Calculated properties

* hydroxylated monoclinic HfO2(-111), with 2.3 terminal OH and 2.3 bridging OH per nm², reaction O-H* + O-SiH3* → (O)2SiH2* + H2 (later ligand exchange; following O-H* + SiH3(NiPr2) → O-SiH3* + HNiPr2; the grafted Si is bonded to two O of the surface), calculated in a cell of 1.31 square nanometers: r2SCAN+rVV10 (remark: this method missed its lab check on barriers; a higher saddle may lie on the way; the saddle covers only a later part of the step; the saddle covers only part of the step) reverse barrier from the adsorbed products 0.15 eV